Simulation summary

- O at the Σ5 [001] symmetric tilt grain boundary with (210) boundary plane in fcc Al, interstitial segregant, 2.8 atoms/nm² of boundary: LAK + Landauer transport (remark: the same calculation in r2SCAN missed its lab check on pure metals' clean boundaries; may not be converged) specific resistance added to the clean boundary's 0.157 fΩ m², specific resistance 0.607 fΩ m², mean electron reflection probability 45.7 %, Landauer conductance per area 0.7522 ×10¹⁵ S/m²